LAK on r2SCAN geometries gives an O atom (bonded to 2 Ga and 2 Zn at 1.86 to 2.11 Å) in amorphous Ga-Zn oxide (Ga:Zn = 1:1) (defect-free, quenched sample 3) (remark: such values missed their lab check; a learned potential made the glass) a C_Q (e²qQ/h) of ¹⁷O of 2.83 MHz.

r2SCAN meta-GGA gives an O atom (bonded to 2 In and 1 Ga; 3.71 Å from the defect) at an O vacancy (charge 0; the missing O was bonded to 2 In and 1 Ga; nearest metals In at 1.9 Å, In at 2.1 Å, Ga at 2.2 Å, In at 3.6 Å and In at 3.6 Å) in indium gallium oxide (amorphous, 2 In per 1 Ga) (remark: such values missed their lab check; a learned potential made the glass; it may ionize in a larger cell) a C_Q (e²qQ/h) of ¹⁷O of 4.23 MHz and an asymmetry η_Q of the quadrupole coupling tensor of 0.42.

LAK on r2SCAN geometries predicts that an O atom (bonded to 2 In, 1 Ga and 1 Zn; 2.72 Å from the defect) at two interstitial H from a split H2 (charge 0; as one H on metal and a hydroxyl; the metals nearest to either H are Zn at 1.7 Å, In at 2.1 Å, Zn at 2.5 Å, Zn at 2.5 Å and In at 2.7 Å) in a-InGaZnO4 (cooling rate 270 K/ps) (remark: such values missed their lab check; a learned potential made the glass) has a C_Q (e²qQ/h) of ¹⁷O of -1.54 MHz.

LAK on r2SCAN geometries gives an O atom (bonded to 4 Zn at 1.92 to 2.03 Å) in indium zinc oxide (amorphous, 1 In per 5 Zn) (defect-free quenched configuration #5) (remark: such values missed their lab check; a learned potential made the glass) a C_Q (e²qQ/h) of ¹⁷O of 1.10 MHz.